First-principles data

According to HISS, CaTiH₄ [R-3m, rhombohedral] has an electronic DOS in a window of about ±0.2 eV centered on the Fermi energy of 0.154 states/eV per atom, a polycrystalline shear modulus in the Voigt-Reuss-Hill approximation of 61.82 GPa, an aggregate Young's modulus Y (VRH) of 150.3 GPa, an elastic stiffness constant C11 of 160.5 GPa, an elastic stiffness constant C12 of 51.32 GPa and an elastic stiffness constant C13 of 42.70 GPa.
According to PBEsol, HfPtS₄ [I4₁md, tetragonal] has a lowest optical phonon frequency at Γ (imaginary shown as negative) of -87.05 cm^-1.
At the HSE12s level, LuAlH₄F₂ [I4/mmm, tetragonal] shows a theoretical band gap E_g of 4.0 eV.
At the MACE-MPA-0 (machine-learned potential) level, W2CrMn [Fm-3m] shows a lowest optical phonon frequency at Γ (imaginary shown as negative) of 155.2 cm^-1.
According to HSE06, Pd₂AsTe₃ [P-3m1, trigonal] has a theoretical band gap E_g of 0.0 eV.
At the PBEsol+DMFT level, Pt₄CoRuCu₈ [P2/m, monoclinic] shows a maximum dynamically screened moment of a d shell in the paramagnetic state of 1.191 Bohr magnetons, a maximum short-time (τ = 0) d-shell moment of 1.736 Bohr magnetons and a quasiparticle mass enhancement of 2.069.
At the r2SCAN+D3(BJ) level, C₁₂H₁₂Cl₄N₂Ni [P-1, triclinic] (with the lattice vectors of C₁₂H₁₂Cl₄N₂Pd) shows a mean NN distance of 1.276 angstrom and a ⟨d_NN⟩ (Ni site, 4-fold coordination) of 2.199 angstrom.
At the r2SCAN+D3(BJ) level, C₃H₁₂TlN [R3m, rhombohedral] (pressure: 3 GPa) shows a volume of 9 Å³/atom.